{"compound": "interstitial H in amorphous Al-Sn-Zn oxide (Al:Sn:Zn = 1:2:4)", "method": "HISS", "remark": "a learned potential made the glass; not checked against measurements; some of its traps are shallow in r2SCAN, and may ionise in a larger cell", "standard deviation among sites of the thermodynamic charge transition level (+1/-1) [eV]": 0.31, "σ[ε(+1/-1)] over sites, any downhill hops included for each charge state [eV]": 0.35}
{"compound": "interstitial H in amorphous In-Si-Zn oxide (In:Si:Zn = 3:1:2)", "method": "HSE06 (relaxed in HSE06)", "remark": "a learned potential made the glass; not checked against measurements; the RPA puts such levels lower in energy; some of its traps are shallow in r2SCAN, and may ionise in a larger cell", "standard deviation among sites of the thermodynamic charge transition level (+1/-1) [eV]": 0.26, "σ[ε(+1/-1)] over sites, any downhill hops included for each charge state [eV]": 0.25}